DFT results

triclinic intermetallic Ta4Co7Rh [P-1, No. 2] by SevenNet-0 (machine-learned potential) -> volume per atom 13.1 Å3/atom